Calculated properties

| Crystal | Space group | System | Functional | Remark | Result | measured |
|---|---|---|---|---|---|---|
| HfCrN2 | P4/mmm | on the lattice of TiCrN2 | r2SCAN | - | net magnetization 0.7 Bohr magnetons per atom | - |
| NiPd3Ge4 | #6 | -1.2% biaxial strain in the (001) plane | PBEsol | - | average DOS within approximately ±0.2 eV of the Fermi level 0.300 states/eV per atom; E_strained − E_unstrained 2.930 meV atom⁻¹; average of the two in-plane principal stresses (tension taken as positive) -2.470 GPa | - |
| Li2SnF6 | P-31m | - | r2SCAN | - | εs 7 | - |
| AlSc4N5 | #87 | - | optB88-vdW | - | mean atomic volume 11 Å^3/atom | - |
| CdHg2S3 | #156 | - | PBEsol | - | mean atomic volume 25 Å^3/atom | - |
| SnSb2Te4 | - | freestanding sheet | HSE06 | - | calculated energy band gap 0.8 eV | - |
| KLaHf2O6 | #225 | - | LDA+U | - | Poisson's ratio from the Hill-averaged bulk and shear moduli 0.269; vL (polycrystal) 6.482 km s⁻¹; polycrystalline shear wave velocity 3.644 km s⁻¹; ΘD (elastic) 508.5 K | - |
| Sr2HfSnO6 | #83 | - | PBEsol | doubtful | average electron effective mass 0.46 m_0 | - |
| Ni3Pt | #187 | on the lattice of Ni3Fe | PBE | - | net magnetization 0.5 Bohr magnetons per atom | unstrained Ni0.75Pt0.25 (alloy): saturation moment per atom = 0.44 μB |
| SnGePb4 | #156 | at 1.5 GPa | r2SCAN | - | average DOS within approximately ±0.2 eV of the Fermi level 0.182 states/eV per atom | - |
| Cu2ScGaO4 | P-3m1 | - | r2SCAN | - | calculated energy band gap 1.4 eV | - |
| Ti5Mn2Co21 | #164 | - | PBE | - | maximum local spin moment 1.810 μB | - |